Calculated properties

Compound & Case & Method & Remark & Shortest Ti-W contact [Å] & Bader charge of the Ti solute [e] & GB expansion along the plane normal, referenced to the clean GB [Å] \\
\hline
Ti at the (310)[001] Σ5 STGB of bcc W & substituting for W, 1.26 solute atoms per nm² & r2SCAN & the solute's site lies off the boundary plane & 2.56 & 1.22 & -0.01 \\